Computed values

r2SCAN ΔSCF on r2SCAN+rVV10 geometries predicts that a surface W atom (bonded to H, O and 10 W; 1.2 Å below the adsorbate-free surface's top heavy atom; one of 2 alike) beside the adsorbed product of the step H2 → H* + H* (H2 dissociates at a bond to H) on O(2×1)/W(110) with threefold-hollow adsorption at θ_O = 0.5 (coverage 0.88 per nm²) (remark: its lab check passed, but had no case like this; the product may have lower forms) has a W 4f7/2 BE (vs. E_F, one-point calibration to experiment) of 31.57 eV, a W 4f7/2 binding energy shift relative to the substrate peak of 0.18 eV, an initial-state W 4f7/2 chemical shift referenced to the substrate signal of 0.30 eV and a final-state contribution to the W 4f7/2 core-level shift relative to the substrate peak of -0.12 eV.